Simulation summary

| formula | symmetry | case | theory | result |
|---|---|---|---|---|
| ZnHg₅SeTe₅ | P1 | Te-site Bi (site 4 of 5), 1/15 substitution | hybrid DFT (HSE06) | calculated gap between filled and empty levels 0.000 eV |
| CaCdI₄ (calcium cadmium iodide) | C2/m | - | HSEsol | mean electron mass 0.33 m_e |